First-principles data

## Mn12O5F19 (P1)
r2SCAN+U results
formation energy: -2.66 eV per atom

## CsLaMgTe₃ (Cmcm, #63)
r2SCAN+rVV10 results
formation energy: -1.52 eV per atom

## MgV₄O₈ (Cm, #8)
r2SCAN+U results
formation energy: -2.51 eV per atom

## Y₃Rh₂Sn₃ (P6̄2m, #189)
DFT (r2SCAN) results
formation energy: -0.84 eV per atom

## RbMgInBr₆ (P3̄1c, #163)
r2SCAN+rVV10 results
formation energy: -1.46 eV per atom

## CrFeP (P2₁/m, #11)
DFT (r2SCAN) results
formation energy: -0.46 eV per atom

## Ra3Ir2H12 (P-3m1)
DFT (r2SCAN) results
formation energy: -0.62 eV per atom

## V4C3S (P63/mmc)
DFT (r2SCAN) results
formation energy: -0.67 eV per atom

## Cs3Sc3PaSe8 (R-3m)
r2SCAN+rVV10 results
formation energy: -1.83 eV per atom

## La₅Ag₂Zn (I4/mcm, #140)
DFT (r2SCAN) results
formation energy: -0.19 eV per atom

## TlYIn₂O₆ (R3, #146)
DFT (r2SCAN) results
formation energy: -2.05 eV per atom

## Y₁₂MgCo₅ (Immm, #71)
DFT (r2SCAN) results
formation energy: -0.07 eV per atom

## Sc₃Zr₂Al₃ (Immm, #71)
DFT (r2SCAN) results
formation energy: -0.37 eV per atom

## Ag₈Ga₂Sn (Imm2, #44)
DFT (r2SCAN) results
formation energy: 0.04 eV per atom

## NaAcI₄ (C2/m, #12)
r2SCAN+rVV10 results
formation energy: -1.63 eV per atom

## Cu₃SbTe₄ (I4̄2m, #121)
r2SCAN+rVV10 results
formation energy: -0.06 eV per atom

## HfGa₄Al (P2₁/m, #11)
DFT (r2SCAN) results
formation energy: -0.18 eV per atom

## Hf3ZrPd2 (P4mm)
DFT (r2SCAN) results
formation energy: -0.51 eV per atom

## Zr₃Ga₄ (Cmcm, #63)
DFT (r2SCAN) results
formation energy: -0.65 eV per atom

## Sc3Co2In3 (Immm)
DFT (r2SCAN) results
formation energy: -0.38 eV per atom

## BaAgAs (I4₁md, #109)
r2SCAN+rVV10 results
formation energy: -0.91 eV per atom

## Li₂MnV(PO₄)₂(OH)₂ (P1̄, #2)
r2SCAN+U results
formation energy: -2.31 eV per atom

## CsNiO₂ (C2/c, #15)
r2SCAN+U results
formation energy: -1.22 eV per atom

## SrPd₄Al₆ (P6̄m2, #187)
DFT (r2SCAN) results
formation energy: -0.74 eV per atom

## Sr8NiAu2 (C2/m)
DFT (r2SCAN) results
formation energy: -0.29 eV per atom

## KCuFeBr₅ (P1, #1)
r2SCAN+U+rVV10 results
formation energy: -0.93 eV per atom

## LaCoP (P6₃/mmc, #194)
DFT (r2SCAN) results
formation energy: -1.02 eV per atom

## Sc₄CuGa (Cm, #8)
DFT (r2SCAN) results
formation energy: -0.31 eV per atom

## Rb2SrTlSb2 (Pmc21)
r2SCAN+rVV10 results
formation energy: -0.66 eV per atom

## Sr₂Rh₃Ir (R3̄m, #166)
DFT (r2SCAN) results
formation energy: -0.30 eV per atom

## Ba₂Mg₁₂Zn₅ (R3̄m, #166)
DFT (r2SCAN) results
formation energy: -0.09 eV per atom

## LaPt₃S₄ (Pm3̄n, #223)
DFT (r2SCAN) results
formation energy: -1.08 eV per atom